Simulation summary

Formula, Space group, System, Theory, Remark, Result, measured
K4NaAt5, R-3m, -, r2SCAN, -, lattice constant a 5.045 Å; lattice constant c 62.32 Å, -
hexagonal V3AlC2, P63/mmc, -, SOGGA, -, density of states within about 0.4 eV of the Fermi level 0.487 states/eV per atom, -
tetragonal ordered Hg0.2Zn0.8Te (100) surface, I-4m2, film thickness 4.4 Å, HSEsol, -, electron affinity 3.12 eV, -
LuHCl, -, "carbon substituting for hydrogen in a sheet, 1 out of 8", SevenNet-0 (machine-learned potential), -, substitution energy 0.30 eV, -
tetragonal gallium phosphide, P42/mnm, -, LDA (VWN), -, calculated band gap 0.98 eV, "GaP (cubic, F-43m): band gap = 2.26 eV (300 K)"
tetragonal Zr4RhGe, I422, "niobium substituting for zirconium, 1 out of 16", r2SCAN, -, substitution energy 0.58 eV, -
tetragonal TiNbCu, P4/nmm, -, PBEsol, -, density of states within about 0.4 eV of the Fermi level 0.849 states/eV per atom; shear modulus (Hill average) 58.14 GPa; Young's modulus (Hill average) 154.7 GPa; elastic constant C11 209.1 GPa; elastic constant C12 128.1 GPa; elastic constant C13 112.8 GPa, -
tetragonal BaPdSi3 (100) surface, I4mm, film thickness 8.7 Å, PBEsol, -, work function 3.64 eV, -
rhombohedral Y3ZrO, R-3m, "tungsten substituting for zirconium, 1 out of 7", r2SCAN, -, lattice constant a 6.817 Å; lattice constant c 8.347 Å; mean distance from the doped site to its 12 nearest neighbours 3.339 Å; change in volume per atom -1.429 %, -
trigonal IrCu3Al6, P3m1, -, r2SCAN, -, lattice constant a 4.154 Å; lattice constant c 9.983 Å; density 6.062 g/cm³; mean distance to the nearest neighbour 2.463 Å; shortest distance between two atoms 2.420 Å, -
titanium monosilicide, -, "(010)-oriented film, ca. 8 Å thick, outermost titanium exchanged for niobium", LDA, -, work function 4.10 eV, -
cubic ordered K1.75Li0.25O, P-43m, -, PBEsol+D3(BJ), doubtful: it includes the strain energy of another functional's geometry, energy of mixing from Li2O and K2O in the Fm-3m structure 116.4 meV/atom, -
monoclinic ZrTiGe2O8, Cm, -, HSE06, -, lattice constant a 11.81 Å; lattice constant b 3.801 Å; lattice constant c 6.715 Å, -
rhombohedral GaAlS3, R32, -, HSE12s, -, calculated widest gap near the Fermi level 2.319 eV; calculated gap between filled and empty levels 2.319 eV, -
cubic MoCoSi, F-43m, -, PET-OMat-S (machine-learned potential), -, shear modulus (Hill average) 66.32 GPa; Young's modulus (Hill average) 176.8 GPa; elastic constant C11 268.3 GPa; elastic constant C12 130.8 GPa; elastic constant C44 64.75 GPa; Poisson's ratio (Hill average) 0.333, -
orthorhombic In2BiTe (110) surface, Cmcm, film thickness 9.1 Å, LDA, doubtful, work function 4.63 eV, -